crystal	system	theory	remark	result
amorphous Si3N4 film surface with NH2 and NH site densities of 4.3 and 4.3 nm⁻², respectively	(1,3-cyclohexadiene)(methylcyclopentadienyl)iridium adsorbed, 1.16 nm² cell	transition-state theory on r2SCAN+rVV10	not checked against measurements; one patch of a glass that a learned potential made; the slab has a lower form	Arrhenius activation energy of molecular desorption at 250 °C 0.83 eV; log10 of the pre-exponential factor for molecular desorption in s⁻¹ at 250 °C 18.2; lg(k_des/s⁻¹), molecular desorption, T = 150 °C 8.3; lg(k_des/s⁻¹), molecular desorption, T = 250 °C 10.2; lg(k_des/s⁻¹), molecular desorption, T = 350 °C 11.4; lg(k_des/s⁻¹), molecular desorption, T = 450 °C 12.3
amorphous HfO2 (6.7 OH/nm²) after the reaction Mo(C6H6)2 → Mo(C6H6)* + C6H6	H2 adsorbed, 1.19 nm² cell	rev-vdW-DF2//r2SCAN+rVV10	not checked against measurements; one patch of a glass that a learned potential made; the precursor's own reaction is doubtful; the reference surface relaxed to a lower form	adsorption energy of the intact molecule, negative when bound -0.09 eV
Co native oxide surface model: wurtzite CoO(0001), 5.7 OH/nm², all bridging	tetrakis(dimethylamido)hafnium adsorbed on a full inhibitor layer of bis(dimethylamino)dimethylsilane (bound by SiMe2(NMe2)2 + H* → SiC4H12N* + C2H7N; 2.8 per nm²), 1.40 nm² cell, gas at 10 Pa	transition-state theory on optB88-vdW//r2SCAN+rVV10	not checked against measurements; this method nearly closes the oxide's gap; with estimated vibrations	log10 of the equilibrium fractional coverage of the molecular (non-dissociated) precursor state at 250 °C, ignoring its reactions -7.9
TiN(111), with a full layer of O in the places of the next N, and H on one O in three, carrying the product of O-H* + Ru(dmbd)(CO)3 → O-Ru(CO)3(dmbd·H)*	reaction Ru(CO)3(dmbd·H)* + H2 → RuH(CO)3* + dmbd·H2, 0.93 nm² cell	RPBE//r2SCAN+rVV10	not checked against measurements; other bonds change too; the reference surface relaxed to a lower form	E(adsorbed products) − E(separated reactants) 0.60 eV; product desorption energy -0.66 eV
bare Co(0001)	reaction [C4H9S]* + MoCl5 → Cl* + [C4H9S]MoCl4 at a full inhibitor layer of butanethiol (bound by BuSH → C4H9S* + ½ H2; 6.1 per nm²), 1.47 nm² cell	rev-vdW-DF2//r2SCAN+rVV10	not checked against measurements; a higher saddle may lie on the way; an inhibitor lifts off the surface, over an unknown barrier; from a constrained structure, not a true saddle; includes a rearrangement of the surface; the top may be a constrained point on the way into the layer	transition-state level, with the zero of energy at the separated reactants 1.89 eV
bare TaN(100), cubic phase, distorted	reaction Mo(C6H6)2 → Mo(C6H6)* + C6H6*, 1.54 nm² cell	rev-vdW-DF2//r2SCAN+rVV10	not checked against measurements; a structure isn't fully relaxed; its electronic state is in doubt; the ideal slab's distortion is peculiar to this cell	E(adsorbed products) − E(separated reactants) -3.59 eV
a-SiO2 slab with 4.1 surface OH per nm²	reaction O-H* + Mo(MeCp)(CO)2(NO) → O-Mo(CO)2(NO)* + MeCpH (Mo(MeCp)(CO)2(NO) = dicarbonyl(methylcyclopentadienyl)(nitrosyl)molybdenum) at a full inhibitor layer of bis(dimethylamino)dimethylsilane (bound by SiMe2(NMe2)2 + H* → SiC4H12N* + C2H7N; 2.1 per nm²), less one molecule per cell,, 1.45 nm² cell	rev-vdW-DF2//r2SCAN+rVV10	not checked against measurements; a higher saddle may lie on the way; an unconfirmed saddle; one patch of a glass that a learned potential made; the reference layer relaxed to a lower form; the slab has a lower form	transition-state level, with the zero of energy at the separated reactants 1.17 eV; Ea from the adsorbed state 1.82 eV; ΔETS, inhibited minus uninhibited surface, each at its best site 0.39 eV
NH2- and H-passivated Si(100)-(2×1) with one of each on every dimer and the NH2 groups lined up on a single side of the row	reaction Si-H* + Ru(EtCp)2 → Si-Ru(EtCp)* + EtCpH (Ru(EtCp)2 = bis(ethylcyclopentadienyl)ruthenium) at a full inhibitor layer of butanethiol (bound by BuSH + NH2* → C4H9S* + NH3; 3.4 per nm²), 1.18 nm² cell, gas at 10 Pa	transition-state theory on rev-vdW-DF2//r2SCAN+rVV10	not checked against measurements; with estimated vibrations	Arrhenius activation energy for reaction from the adsorbed state (250 °C) 2.45 eV; base-10 logarithm of the unimolecular rate constant from the adsorbed state in s⁻¹ at 250 °C -12.5; log10 of the rate constant of the reverse reaction in s⁻¹ at 250 °C 11.6; log10 of the reaction probability at 250 °C -25.9
pristine W(110)	reaction [C4H10O3P]H* + Hf(OtBu)4 → [C4H10O3P]Hf(OtBu)3* + tBuOH (Hf(OtBu)4 = tetrakis(tert-butoxo)hafnium) at a full inhibitor layer of butylphosphonic acid (bound by BuPO3H2 → PC4H10O3* + ½ H2; 5.4 per nm²), less one molecule per cell,, 1.48 nm² cell, gas at 10 Pa	transition-state theory on rev-vdW-DF2//r2SCAN+rVV10	not checked against measurements; a product has no bond to the surface, and might desorb; the reference layer relaxed to a lower form; with estimated vibrations	common logarithm of k_des in s⁻¹ for the volatile product at 250 °C 12.3
pristine Cu(111)	reaction Rh(acac)3 → C15H20O6Rh* + H* (by C-H scission; Rh(acac)3 = tris(acetylacetonato)rhodium), 1.48 nm² cell, gas at 10 Pa	transition-state theory on r2SCAN+rVV10	this method missed its lab check on sticking probabilities; a lower, reacted state exists; assumes that the H is carried off	log10 of the net turnover frequency in s⁻¹ at 150 °C, neglecting competing reactions 2.4; log10 of the net turnover frequency in s⁻¹ at 250 °C, neglecting competing reactions 1.3; log10 of the net turnover frequency in s⁻¹ at 350 °C, neglecting competing reactions 0.6; log10 of the net turnover frequency in s⁻¹ at 450 °C, neglecting competing reactions 0.1
amorphous MoO3 with 4.1 OH per nm² (a model of molybdenum's native oxide), carrying the product of Mo(MeCp)(CO)2(NO) → Mo(MeCp)(CO)(NO)* + CO	reaction Mo(MeCp)(CO)(NO)* + H2 → MoH(CO)(NO)* + MeCpH, 1.46 nm² cell, gas at 10 Pa	transition-state theory on HSE06-D3(BJ)//r2SCAN+rVV10	not checked against measurements; a higher saddle may lie on the way; a lower path may exist; a spin crossing wasn't calculated; its electronic state is in doubt; one patch of a glass that a learned potential made; the precursor's own reaction is doubtful	log10 of the net turnover frequency in s⁻¹ at 150 °C, neglecting competing reactions -14.3; log10 of the net turnover frequency in s⁻¹ at 250 °C, neglecting competing reactions -10.9; log10 of the net turnover frequency in s⁻¹ at 350 °C, neglecting competing reactions -8.6; log10 of the net turnover frequency in s⁻¹ at 450 °C, neglecting competing reactions -6.9
bare amorphous Al2O3	reaction [C6H6N]* + Ru(tmm)(CO)3 → [C6H6N]Ru(tmm)(CO)2* + CO (Ru(tmm)(CO)3 = tricarbonyl(trimethylenemethane)ruthenium) at a full inhibitor layer of aniline (bound by aniline → C6H6N* + H*; 2.7 per nm²), 1.11 nm² cell	ωB97M-V//r2SCAN+rVV10	not checked against measurements; one patch of a glass that a learned potential made	E(adsorbed products) − E(separated reactants) 0.16 eV; reaction energy to the fully separated products, referenced to the separated reactants 0.36 eV
hexagonal-phase La2O3(0001) hydroxylated to 10.0 OH groups/nm²	tetrakis(dimethylamido)hafnium adsorbed on a full inhibitor layer of aniline (bound by aniline + OH* → C6H6N* + H2O; 3.3 per nm²), less one molecule per cell,, 1.20 nm² cell, gas at 10 Pa	transition-state theory on HSE06-D3(BJ)//r2SCAN+rVV10	not checked against measurements; the slab has a lower form; the surface has many forms, and lower ones may exist; with estimated vibrations	log10 of the equilibrium fractional coverage of the molecular (non-dissociated) precursor state at 250 °C, ignoring its reactions -6.2
pristine Ru(0001)	HfCl4 adsorbed on a full inhibitor layer of 1,3-diisopropylimidazol-2-ylidene (bound by IiPr → C9H15N2* + ½ H2; 1.9 per nm²), 1.57 nm² cell	r2SCAN+rVV10	-	shortest hafnium–carbon distance, from the molecule to an inhibitor 3.69 angstrom; precursor Hf height above the top non-hydrogen atom of the undisturbed layer 2.3 angstrom; sum of the Bader net atomic charges over the adsorbed molecule -0.09 e
amorphous WO3 with 4.1 OH per nm² (a model of tungsten's native oxide), carrying the product of O-H* + Ru(acac)3 → O-Ru(acac)2* + Hacac	reaction Ru(acac)2* + H2 → RuH(acac)* + Hacac, 1.46 nm² cell, gas at 10 Pa	transition-state theory on HSE06-D3(BJ)//r2SCAN+rVV10	not checked against measurements; an approximate top, which may be no true saddle; an unconfirmed saddle; one patch of a glass that a learned potential made; the precursor's own reaction is doubtful; with estimated vibrations	Arrhenius activation energy for reaction from the adsorbed state (250 °C) 1.33 eV; base-10 logarithm of the unimolecular rate constant from the adsorbed state in s⁻¹ at 250 °C -1.4; log10 of the rate constant of the reverse reaction in s⁻¹ at 250 °C 7.4; log10 of the reaction probability at 250 °C -14.5
clean CoSi2(111) whose top three atomic planes are Si, Co and Si, in that order	RuO4 adsorbed, 1.10 nm² cell	transition-state theory on optB88-vdW//r2SCAN+rVV10	not checked against measurements	Arrhenius activation energy of molecular desorption at 250 °C 5.01 eV; lg(k_des/s⁻¹), molecular desorption, T = 150 °C -42.0; lg(k_des/s⁻¹), molecular desorption, T = 250 °C -30.6; lg(k_des/s⁻¹), molecular desorption, T = 350 °C -22.8; lg(k_des/s⁻¹), molecular desorption, T = 450 °C -17.2